Computed values

ordered Cs₀.₅K₀.₅ZnSb₀.₇₅P₀.₂₅ (space group Cm) / AM05 (remark: doubtful: it includes the strain energy of another functional's geometry) / energy of mixing from CsKZn2Sb2 and CsKZn2P2 in the P-3m1 structure 25.09 meV/atom